Simulation summary

Task: estimate the DFT-r2SCAN result for a Ga atom (bonded to 4 O; 3.28 Å from the defect) at interstitial H (charge -1; as H on metal; nearest metals Zn at 1.7 Å, Ga at 1.7 Å, Zn at 2.8 Å, Ga at 3.1 Å and Ga at 3.1 Å) in amorphous Ga-Zn-O with Ga:Zn = 5:1 (remark: not checked against measurements; a learned potential made the glass; usually not the lowest form at this charge; without the cell's charged background, about 0.2 eV higher per unit of positive charge; with the core hole its sign may differ).
Answer: initial-state chemical shift of the Ga 1s binding energy from its mean in the defect-free film -0.10 eV and change in the atom's initial-state Ga 1s binding energy on introducing the defect -0.18 eV

Q: What does DFT-r2SCAN give for a Ga atom (bonded to 5 O; 3.27 Å from the defect) at an O vacancy (charge +2; the missing O was bonded to 3 Ga; nearest metals Ga at 1.7 Å, Ga at 2.0 Å, Ga at 2.8 Å, Ga at 3.3 Å and Ga at 3.3 Å) in amorphous Ga2O3 (remark: not checked against measurements; a learned potential made the glass; includes a lasting rearrangement of the glass; without the cell's charged background, about 0.2 eV higher per unit of positive charge; with the core hole its sign may differ)?
A: The initial-state chemical shift of the Ga 1s binding energy from its mean in the defect-free film is 0.37 eV and the change in the atom's initial-state Ga 1s binding energy on introducing the defect is 0.35 eV.

Task: estimate the DFT-r2SCAN result for a Ga atom (with a share of the trapped electrons; neighbours O at 1.93, 1.93, 2.00 and 2.27 Å; nearest metal Ga at 2.56 Å; 1.59 Å from the defect) at an O vacancy (charge 0; the missing O was bonded to 1 In, 2 Ga and 1 Zn; nearest metals Ga at 1.6 Å, Ga at 1.6 Å, In at 2.2 Å, Zn at 2.4 Å and In at 3.7 Å) in amorphous oxide with a metal composition of In:Ga:Zn = 2:1:1 (remark: not checked against measurements; a learned potential made the glass; with the core hole its sign may differ).
Answer: initial-state chemical shift of the Ga 1s binding energy from its mean in the defect-free film 0.66 eV and change in the atom's initial-state Ga 1s binding energy on introducing the defect 0.34 eV

Task: estimate the DFT-r2SCAN result for a Ga atom (bonded to 4 O; 3.38 Å from the defect) at an O vacancy (charge +2; the missing O was bonded to 1 Ga and 2 Zn; nearest metals Zn at 2.5 Å, Zn at 2.5 Å, Ga at 2.8 Å, Ga at 3.1 Å and Ga at 3.4 Å) in amorphous Ga-Zn oxide (Ga:Zn = 1:1) (remark: not checked against measurements; a learned potential made the glass; includes a lasting rearrangement of the glass; without the cell's charged background, about 0.2 eV higher per unit of positive charge; with the core hole its sign may differ).
Answer: initial-state chemical shift of the Ga 1s binding energy from its mean in the defect-free film -0.09 eV and change in the atom's initial-state Ga 1s binding energy on introducing the defect -0.12 eV

Q: What does DFT-r2SCAN give for a Ga atom (bonded to 4 O; 2.58 Å from the defect) at an O vacancy holding one H (charge -1; as H on metal; the missing O was bonded to 1 In, 1 Ga and 2 Zn; nearest metals Zn at 1.5 Å, Ga at 1.7 Å, Zn at 2.0 Å, In at 2.6 Å and Ga at 3.5 Å) in amorphous In-Ga-Zn oxide (In:Ga:Zn = 1:3:6) (remark: not checked against measurements; a learned potential made the glass; metals trap two of the electrons, and in HSE06 such forms are almost never as stable as charge +1; without the cell's charged background, about 0.2 eV higher per unit of positive charge; with the core hole its sign may differ)?
A: The initial-state chemical shift of the Ga 1s binding energy from its mean in the defect-free film is 0.18 eV and the change in the atom's initial-state Ga 1s binding energy on introducing the defect is -0.10 eV.

Task: estimate the DFT-r2SCAN result for a Ga atom (bonded to 4 O; 2.41 Å from the defect) at interstitial H (charge -1; as a hydroxyl; nearest metals Ga at 2.4 Å, Ga at 2.8 Å, Zn at 2.8 Å, In at 2.9 Å and In at 3.1 Å) in amorphous oxide with a metal composition of In:Ga:Zn = 2:3:1 (remark: not checked against measurements; a learned potential made the glass; it may ionize in a larger cell; metals trap two of the electrons, and in HSE06 such forms are almost never as stable as charge +1; includes a lasting rearrangement of the glass; without the cell's charged background, about 0.2 eV higher per unit of positive charge; with the core hole its sign may differ).
Answer: initial-state chemical shift of the Ga 1s binding energy from its mean in the defect-free film 0.38 eV and change in the atom's initial-state Ga 1s binding energy on introducing the defect 0.24 eV

Task: estimate the DFT-r2SCAN result for a Ga atom (neighbours O at 1.86, 1.87, 1.89 and 2.18 Å; H at 1.72 Å; nearest metal Ga at 2.87 Å; 1.72 Å from the defect) at an O vacancy holding one H (charge -1; as H on metal; the missing O was bonded to 2 Ga and 1 Zn; nearest metals Ga at 1.8 Å, Ga at 1.9 Å, Ga at 3.1 Å, Ga at 3.1 Å and Zn at 3.3 Å) in amorphous Ga-Zn oxide (Ga:Zn = 2:1) (remark: not checked against measurements; a learned potential made the glass; metals trap two of the electrons; without the cell's charged background, about 0.2 eV higher per unit of positive charge; with the core hole its sign may differ).
Answer: initial-state chemical shift of the Ga 1s binding energy from its mean in the defect-free film 0.67 eV and change in the atom's initial-state Ga 1s binding energy on introducing the defect 0.62 eV

Q: What does DFT-r2SCAN give for a Ga atom (bonded to 4 O; 2.30 Å from the defect) at interstitial H (charge -1; as a hydroxyl; nearest metals Ga at 2.3 Å, Zn at 2.4 Å, Ga at 2.6 Å, Ga at 2.7 Å and Zn at 2.8 Å) in amorphous Ga-Zn-O with Ga:Zn = 1:2 (remark: not checked against measurements; a learned potential made the glass; it may ionize in a larger cell; metals trap two of the electrons, and in HSE06 such forms are almost never as stable as charge +1; without the cell's charged background, about 0.2 eV higher per unit of positive charge; with the core hole its sign may differ)?
A: The initial-state chemical shift of the Ga 1s binding energy from its mean in the defect-free film is 0.36 eV and the change in the atom's initial-state Ga 1s binding energy on introducing the defect is -0.15 eV.

Task: estimate the DFT-r2SCAN result for a Ga atom (bonded to 5 O; to 4 O without the defect; 2.59 Å from the defect) at interstitial H (charge -1; as a hydroxyl; nearest metals Zn at 2.4 Å, Zn at 2.4 Å, Zn at 2.4 Å, Ga at 2.6 Å and In at 2.7 Å) in amorphous oxide with a metal composition of In:Ga:Zn = 5:1:6 (remark: not checked against measurements; a learned potential made the glass; it may ionize in a larger cell; metals trap two of the electrons, and in HSE06 such forms are almost never as stable as charge +1; includes a lasting rearrangement of the glass; without the cell's charged background, about 0.2 eV higher per unit of positive charge; with the core hole its sign may differ).
Answer: initial-state chemical shift of the Ga 1s binding energy from its mean in the defect-free film 0.04 eV and change in the atom's initial-state Ga 1s binding energy on introducing the defect 0.22 eV

Q: What does DFT-r2SCAN give for a Ga atom (bonded to 5 O; 3.34 Å from the defect) at two interstitial H from a split H2 (charge 0; as one H on metal and a hydroxyl; the metals nearest to either H are Zn at 1.7 Å, Zn at 1.7 Å, Zn at 2.3 Å, Ga at 2.4 Å and Ga at 2.6 Å) in underdense amorphous InGaZnO₄ of density 5.53 g/cm³ (remark: not checked against measurements; a learned potential made the glass; with the core hole its sign may differ)?
A: The initial-state chemical shift of the Ga 1s binding energy from its mean in the defect-free film is -0.24 eV and the change in the atom's initial-state Ga 1s binding energy on introducing the defect is -0.02 eV.

Q: What does DFT-r2SCAN give for a Ga atom (bonded to 4 O; 3.45 Å from the defect) at an O vacancy holding one H (charge -1; as H on metal; the missing O was bonded to 3 Ga; nearest metals Ga at 1.8 Å, Ga at 1.8 Å, Ga at 2.6 Å, Ga at 3.4 Å and Ga at 3.5 Å) in amorphous In-Ga-O with In:Ga = 1:5 (remark: not checked against measurements; a learned potential made the glass; metals trap two of the electrons, and in HSE06 such forms are almost never as stable as charge +1; includes a lasting rearrangement of the glass; without the cell's charged background, about 0.2 eV higher per unit of positive charge; with the core hole its sign may differ)?
A: The initial-state chemical shift of the Ga 1s binding energy from its mean in the defect-free film is -0.25 eV and the change in the atom's initial-state Ga 1s binding energy on introducing the defect is -0.23 eV.

Q: What does DFT-r2SCAN give for a Ga atom (bonded to 4 O; to 5 O without the defect; 2.92 Å from the defect) at interstitial H (charge +1; as a hydroxyl; nearest metals In at 2.5 Å, In at 2.6 Å, In at 2.8 Å, Ga at 2.9 Å and In at 3.0 Å) in amorphous In-Ga-O with In:Ga = 2:1 (remark: not checked against measurements; a learned potential made the glass; includes a lasting rearrangement of the glass; without the cell's charged background, about 0.2 eV higher per unit of positive charge; with the core hole its sign may differ)?
A: The initial-state chemical shift of the Ga 1s binding energy from its mean in the defect-free film is 0.12 eV and the change in the atom's initial-state Ga 1s binding energy on introducing the defect is 0.03 eV.